Computed values

formula  case  method  remark  bonded O–Si distance [angstrom]  substrate–adsorbate bond distance d(O–Zr) [angstrom]
low-cristobalite SiO2 (101) facet terminated by single silanols at 4.9/nm²  surface O atom (bonded to Si, and to Zr of the adsorbate; 0.1 Å below the adsorbate-free surface's top heavy atom) beside reacted Zr(NEtMe)4 (turned into C12H34N4Zr (with H2 from the slab, on O)), surface coverage 0.61 nm⁻²  r2SCAN+rVV10  other products may be lower  1.61  1.99